| Crystal | Symmetry | Functional | Ratio of absorption cross-section to particle volume for a small sphere suspended in water at wavelengths of 400 to 700 nm [μm²/μm³] | Ratio of absorption cross-section to particle volume for a small sphere suspended in water at wavelengths of 700 to 1350 nm [μm²/μm³] |
|---|---|---|---|---|
| LaYRhPd | F$\bar{4}$3m | DFT (r2SCAN) | 19 | 7.0 |
| CeAu4Si2 | Cmmm | DFT (r2SCAN) | 18 | 5.7 |